Computed values

r2SCAN run on In1 S3 Y1 (Pnma, No. 62) finished: bulk modulus K = 78 GPa
r2SCAN run on perovskite calcium titanate (Pnma, No. 62) finished: theoretical density = 4.05 g/cm3, decomposition energy (negative if stable) = -32 meV atom⁻¹, E_coh = 6.51 eV/atom [measured: density = 4.02 g/cm³ (ceramic, fired body)]
r2SCAN run on In2(BO2)(BO3) (P1), no spin finished: computed band gap = 2.42 eV
r2SCAN run on Ag3 Si1 Te4 (I-42m, No. 121) finished: bulk modulus K = 46 GPa
PBEsol run on As2 Ba2 O8 Pb1 (R-3m, No. 166), (0001) facet finished: surface energy per unit area = 0.46 J/m²
r2SCAN run on Zn5Se4S (I-4m2) finished: optical dielectric constant calculated with r2SCAN = 6.21
r2SCAN run on Pr4 Sb3 Se1 (P2/c, No. 13) finished: theoretical density = 6.52 g/cm3, decomposition energy (negative if stable) = 1 meV atom⁻¹, density of states at the Fermi level = 0.26 per eV per atom
PBEsol run on Nb3AlC (Cmcm) finished: net magnetic moment μ = 0.00 Bohr magnetons per atom
r2SCAN (on a learned potential's structures, which DFT didn't relax again where its forces were small, with any size correction from that potential's own relaxations) run on La4Co3O9 (Pnma) finished: migration energy E_m of Cu_i along the easiest route = 0.337 eV
DD-RSH-CAM with spin-orbit coupling run on BaPbSi2O6 (Cmcm) finished: computed minimum direct energy gap less the fundamental gap with the dielectric-dependent range-separated hybrid DD-RSH-CAM = 0.29 eV
r2SCAN run on Co6 Fe1 Ga5 (Cmmm, No. 65) finished: volume = 11.6 A^3/atom
r2SCAN run on Nb2 O15 Sb4 (P21, No. 4) finished: modulus of elasticity in shear = 30 GPa, elastic modulus (E) = 76 GPa
r2SCAN run on VCrIr2 (P4/mmm), (101) surface finished: work function φ = 4.27 eV
r2SCAN+rVV10 run on cubic perovskite CsCdBr3 (Pm-3m), (310) surface finished: surface energy per unit area = 0.30 J/m²
r2SCAN run on As1 Co1 Ti1 (Pnma, No. 62) finished: volume = 13.3 A^3/atom
r2SCAN run on Pd8Au2Te (C2/m), (112) surface finished: surface energy per unit area = 1.20 J/m²